Simulation summary

Formula	Space group	Case	Theory	Result
Pt8In2P	No. 65	Sn at the In position, 1 in every 6 substituted	DFT-r2SCAN	cell parameter a 5.618 angstrom; length of lattice vector b 5.619 angstrom; c-axis length 11.10 angstrom; average distance from the dopant site to its 12 nearest neighbors 2.843 angstrom; relative change in mean atomic volume 0.079 %
NaSr3Be3B3O9F4	R3m	neutral F interstitial, 46-atom cell, from the pure elements	DFT-HSE06	energy of formation -0.3 eV
InAl2Sb3 (010) surface	No. 44	t_film = 6.7 Å	DFT-r2SCAN	E_surf 0.7 J/m^2
Sn4SiGe3	No. 6	neutral Si-on-Ge antisite (next to 1 Si and 3 Sn), 32-atom supercell, referenced to the pure elements	DFT-PBEsol	energy of formation 0.1 eV
Ca2CuNiSi4	Imm2	-	DFT-PBEsol	Cu–neighbour distance averaged over the 6 closest atoms 2.372 angstrom
Sn3Ge3Si2	Pmm2	Tl substituting for Sn (next to 4 Si), 1 in 12	DFT-HSE06	computed occupied-unoccupied gap 0.000 eV
Sc4Zr5	No. 139	Mo at the Zr position (next to 4 Sc and 8 Zr), 1 in every 15 substituted	vdW-DF3-opt1	DOS within ~0.4 eV of E_F 1.386 states/eV per atom
SrPd4Ag	No. 216	neutral missing Ag atom, 24-atom supercell, referenced to the pure elements	OFR2	energy of formation 0.7 eV